DFT results

Crystal; Case; Method; Remark; Result
α-cristobalite SiO2(101) with 4.9 single silanols per nm²; "reaction Si-O-H* + Ti(OMe)4 → Si-O-Ti(OMe)3* + MeOH (next cycle's ligand exchange; following O-H* + SiCl4 → O-SiCl3* + HCl and then O-SiCl3* + H2O → O-SiCl2(OH)* + HCl and then O-SiCl2(OH)* + H2O → O-SiCl(OH)2* + HCl and then O-SiCl(OH)2* + H2O → O-Si(OH)3* + HCl; the grafted Si is bonded to one O of the surface), 1.63 nm² cell"; r2SCAN+rVV10; this method missed its lab check on barriers; "E(TS) − E(adsorbed reactants) 0.29 eV; relative energy of the TS (separated reactants = 0) -0.98 eV; reverse barrier height measured from the adsorbed product state 0.42 eV; overall energy barrier including desorption (largest rise from any state to a subsequent one) 0.80 eV"
bare Ge(100), with buckled dimers (p(2×2)); reaction H2 → H* + H* (dissociative adsorption), slab model with a 1.28 nm² lateral cell; rev-vdW-DF2//r2SCAN+rVV10; r2SCAN+rVV10 missed its lab check on barriers; "surface reaction barrier from the adsorbed reactant, E_act 0.68 eV; saddle-point energy relative to the separated reactants 0.63 eV; reverse barrier 1.28 eV; overall kinetic barrier (largest cumulative energy climb between any state and a later one) 0.68 eV"